Calculated properties

| Compound | Case | Functional | Reverse activation barrier from the separately adsorbed products [eV] |
|---|---|---|---|
| dissociation of adsorbed HCOOH into adsorbed HCOO and H on Ir(111) at an EtCp precoverage of 1.2 nm⁻² | A = 1.61 nm² | RPBE//rev-vdW-DF2 | 0.60 |